{"compound": "half-Heusler HfPdSn", "space_group": "F-43m", "method": "r²SCAN0", "calculated minimum direct energy gap [eV]": 2.63}
{"compound": "Bi2Ge3O9", "space_group": "P63/m", "method": "RPBE", "E_f [eV/atom]": -1.4}
{"compound": "Cu12S13Sb4 tetrahedrite", "method": "r²SCAN-L", "calculated electronic band gap [eV]": 0.0}
{"compound": "perovskite F3MnRb", "space_group": "Pm-3m", "method": "revPBE", "static εr": 12, "measured": "static permittivity 8 (298 K, approximate, 100 Hz to 10 MHz, bridge method)"}